[DFT (r2SCAN)] Cs₂MnSe₂ (Ibam) (remark: not the ground state): calculated maximum gap around the Fermi energy = 2.121 eV, calculated highest occupied to lowest unoccupied eigenvalue gap = 2.121 eV
[DFT (r2SCAN)] Zr₂NbSi₂(100) surface (P4/mbm), 10.3 Å slab: near-Fermi-level density of states (DOS, window half-width ≈ 0.2 eV) = 0.768 states/eV per atom